First-principles data

According to PBE, GeScInTe4 [Cmme] has a near-Fermi-level density of states (DOS, window half-width ≈ 0.4 eV) of 0.391 states/eV per atom.
At the MACE-MPA-0 (machine-learned potential) level, CoNiB [Fmmm] shows a cell volume per atom of 8.7 Å³/atom.
According to PBE, Y2CoGa8 [P4/mmm] (+1.6% biaxial strain in the (110) plane) has a near-Fermi-level density of states (DOS, window half-width ≈ 0.4 eV) of 0.338 states/eV per atom.
According to r2SCAN, Ti2MoNbRu4 [Pmmm] (-3.6% biaxial strain in the (100) plane) has a near-Fermi-level density of states (DOS, window half-width ≈ 0.2 eV) of 0.793 states/eV per atom, an energy difference ΔE with respect to the unstrained lattice of 51.67 meV/atom and a mean biaxial stress (tension positive) of -14.81 GPa.
According to rev-vdW-DF2, Ge2TeSe [Pmc21] (-1.2% uniaxial strain along [100]) has a theoretical energy gap of 0.33 eV.
According to r2SCAN, VWO5 [I4mm] (on the lattice of ZrWO5) has a near-Fermi-level density of states (DOS, window half-width ≈ 0.2 eV) of 0.353 states/eV per atom, a spin polarization around the Fermi energy of 99.98 % and a highest spin magnetic moment among all atomic sites of 1.079 μB.
According to AM05, In2GaSb3 [Imm2] (+1.2% uniaxial strain along [100]) has a cell volume per atom of 33.0 Å³/atom.
According to PBE, Si6CGe5 [P3m1] (+1.6% biaxial strain in the (0001) plane) has a lattice constant a of 3.907 Å, a unit-cell edge length c of 18.77 Å, a mass per unit volume of 3.639 g/cc, a mean distance to the closest neighbouring atom of 2.316 Å, a min. Si–1NN distance of 1.905 Å and a maximum distance from Si to its first-shell neighbors of 2.428 Å.
At the PBE level, Zn2HfSnO6 [R3] shows a conduction-band effective mass of 0.28 m0.
According to SevenNet-0 (machine-learned potential), TiSiO4 [P2] has a cell volume per atom of 17.0 Å³/atom.
According to PBEsol, ZnSiN2 [P3m1] (-1.6% uniaxial strain along [1-100]) has a theoretical E_g (direct) of 0.706 eV.
At the PBE level, SnC7 [P-43m] shows a conduction-band effective mass of 0.48 m0.
At the PBEsol level, In2GaPSb2 [I-4m2] (+1% uniaxial strain along [001]) shows a theoretical energy gap of 0.00 eV.
At the GFN1-xTB (tight binding) level, 4H-SiC (-3% uniaxial strain along [0001], other dimensions held) shows an energy difference ΔE with respect to the unstrained lattice of 15.02 meV/atom and a uniaxial stress (+ tensile, − compressive) of -14.52 GPa.
According to r2SCAN, NaSbV2O6 [P4mm] has a highest spin magnetic moment among all atomic sites of 1.020 μB.
According to PBE+D2, Ag [Im-3m] has an avg. Fermi velocity v_F of 13.68 10⁵ m/s and a structural energy difference relative to the P63/mmc form of -41.94 meV/atom.
According to HSE06@PBE, Ga2GeSiO7 [Cm] has a theoretical E_g (direct) of 4.600 eV.
At the PBEsol level, CsCl-type LaHg [Pm-3m] (+3% biaxial strain in the (001) plane) shows a lowest optical-branch frequency at the BZ center (negative for an imaginary mode) of 76.47 cm^-1.
At the HSE06@PBE level, Ga2PAs [P3m1] (+2.4% biaxial strain in the (0001) plane, other dimensions held) shows a theoretical energy gap of 1.26 eV. As measured, unstrained GaP0.5As0.5 (alloy, F-43m) has a band gap of 2.05 eV.
According to r2SCAN, a free-standing 2D crystal of Mo2SSe3 (-1.6% biaxial strain in its plane) (remark: doubtful) has a CBM depth below vacuum of 4.05 eV.
According to PBE, anti-Ruddlesden–Popper Ca4As2O has a theoretical energy gap of 1.17 eV.
At the PBE level, Cd4SSeTe2 [Pm] (at 1 GPa) shows a cell volume per atom of 31.2 Å³/atom.
At the PW91 level, Cd3Hg2Zn2Te7 [R3m] shows a cell volume per atom of 33.7 Å³/atom.
According to PBE, hexagonal La2O2S [P-3m1] has a theoretical energy gap of 3.10 eV.
According to vdW-DF, alpha-Co [P63/mmc] has a lowest optical-branch frequency at the BZ center (negative for an imaginary mode) of 115.7 cm^-1.
At the PET-MAD-S 1.6+D3(BJ) (machine-learned potential) level, YSc2InN4 [R3m] shows a ΔE_f of -1.65 eV/atom.
According to r2SCAN+rVV10, ZrTi3Ge4Si4 [C2] has a near-Fermi-level density of states (DOS, window half-width ≈ 0.4 eV) of 0.340 states/eV per atom.
At the PBE0 level, zinc-blende InAs [F-43m] (+6.75% shear strain between [001] and [110]) (remark: doubtful: the step to a band edge, which was taken from another method's bands, may not hold here) shows a theoretical E_g (direct) of 0.579 eV. When unstrained InAs (zincblende, F-43m) is measured, the band gap is 0.35 eV (300 K).
According to MACE-MPA-0 (machine-learned potential), AuAg3 [Cmmm] (+2.4% shear strain between [010] and [100]) has an energy difference ΔE with respect to the unstrained lattice of 1.307 meV/atom and a stress in shear of 0.973 GPa.
According to PBEsol, Pd4SiGe [P-6m2] has a near-Fermi-level density of states (DOS, window half-width ≈ 0.2 eV) of 0.489 states/eV per atom.
According to MEAM (force field), Fe3Co2 [I4/mmm] (+1.5% biaxial strain in the (001) plane) has a cell volume per atom of 11.8 Å³/atom.
At the LAK level, TaNb3N4 [Pmm2] shows a near-Fermi-level density of states (DOS, window half-width ≈ 0.2 eV) of 0.159 states/eV per atom.